{"compound": "HfMoN2", "space_group": "P-6m2", "system": "+2.25% shear strain between [11-20] and [0001]", "method": "GGA-PBE", "electronic density of states near the Fermi level (within about 0.2 eV) [states/eV per atom]": 0.277, "average v_F [10⁵ m/s]": 2.444}
{"compound": "MoW", "space_group": "Cmmm, no. 65", "system": "+2.4% biaxial strain in (100), no Poisson relaxation", "method": "r²SCAN", "electronic density of states near the Fermi level (within about 0.2 eV) [states/eV per atom]": 0.499, "average v_F [10⁵ m/s]": 7.726, "strain energy E_s [meV/atom]": 36.83, "half-trace of the in-plane stress tensor (compression negative) [GPa]": 14.94}
{"compound": "hexagonal tungsten monocarbide", "system": "(0001) in-plane biaxial strain of -4.5%", "method": "DFT-LDA", "electronic density of states near the Fermi level (within about 0.2 eV) [states/eV per atom]": 0.140}
{"compound": "BiGaFe3", "space_group": "R-3m, no. 166", "system": "(0001) in-plane biaxial strain of -1.6%", "method": "GGA-PBE", "electronic density of states near the Fermi level (within about 0.2 eV) [states/eV per atom]": 0.543, "spin polarization around the Fermi energy [%]": 11.82, "maximum atom-resolved spin moment [μ_B]": 2.149, "strain energy E_s [meV/atom]": 5.362, "half-trace of the in-plane stress tensor (compression negative) [GPa]": -3.656}
{"compound": "TiPt2NiSi4", "space_group": "Pm", "system": "+2% biaxial strain in the (010) plane, other dimensions held", "method": "GGA-PBEsol", "electronic density of states near the Fermi level (within about 0.2 eV) [states/eV per atom]": 0.596, "half-trace of the in-plane stress tensor (compression negative) [GPa]": 6.877}
{"compound": "indium monoantimonide", "space_group": "Immm, no. 71", "system": "(100) in-plane biaxial strain of -0.5%", "method": "GGA-PBEsol", "electronic density of states near the Fermi level (within about 0.2 eV) [states/eV per atom]": 0.394, "average v_F [10⁵ m/s]": 12.51, "strain energy E_s [meV/atom]": 0.851, "half-trace of the in-plane stress tensor (compression negative) [GPa]": -0.623}
{"compound": "δ-Al3Pd2", "method": "LDA (VWN)", "electronic density of states near the Fermi level (within about 0.2 eV) [states/eV per atom]": 0.232}
{"compound": "InAu4P", "space_group": "F-43m, no. 216", "method": "GGA-PBEsol", "remark": "doubtful", "electronic density of states near the Fermi level (within about 0.2 eV) [states/eV per atom]": 0.384}
{"compound": "SnCuLu", "space_group": "P63mc, no. 186", "system": "(10-10) in-plane biaxial strain of +1.6%", "method": "PBE+rVV10L", "electronic density of states near the Fermi level (within about 0.2 eV) [states/eV per atom]": 0.154}
{"compound": "distrontium iridium tetroxide", "space_group": "I4/mmm, no. 139", "method": "vdW-DF-cx", "electronic density of states near the Fermi level (within about 0.2 eV) [states/eV per atom]": 0.518}
{"compound": "CuPt-ordered In2SbAs", "space_group": "R3m", "method": "AM05", "electronic density of states near the Fermi level (within about 0.2 eV) [states/eV per atom]": 0.033}
{"compound": "MoV2TaO6", "space_group": "R3, no. 146", "method": "WC", "electronic density of states near the Fermi level (within about 0.2 eV) [states/eV per atom]": 0.419, "spin polarization around the Fermi energy [%]": 75.73, "maximum atom-resolved spin moment [μ_B]": 1.169}
{"compound": "CoRuMo2", "space_group": "P4/mmm, no. 123", "system": "constrained to the Ta2RuCo lattice", "method": "GGA-PBEsol", "electronic density of states near the Fermi level (within about 0.2 eV) [states/eV per atom]": 1.770, "average v_F [10⁵ m/s]": 2.459, "spin polarization around the Fermi energy [%]": -14.24, "maximum atom-resolved spin moment [μ_B]": 1.493}
{"compound": "BiGaMo6", "space_group": "Pm-3, no. 200", "method": "vdW-DF2", "electronic density of states near the Fermi level (within about 0.2 eV) [states/eV per atom]": 0.547}
{"compound": "PtCo2Nb", "space_group": "P4/mmm, no. 123", "system": "constrained to the NbCo2Ni lattice", "method": "r²SCAN", "electronic density of states near the Fermi level (within about 0.2 eV) [states/eV per atom]": 0.282, "average v_F [10⁵ m/s]": 4.224, "spin polarization around the Fermi energy [%]": -64.58, "maximum atom-resolved spin moment [μ_B]": 0.645}
{"compound": "rock-salt zirconium(III) nitride", "space_group": "Fm-3m, no. 225", "method": "SCAN", "electronic density of states near the Fermi level (within about 0.2 eV) [states/eV per atom]": 0.323, "average v_F [10⁵ m/s]": 10.50}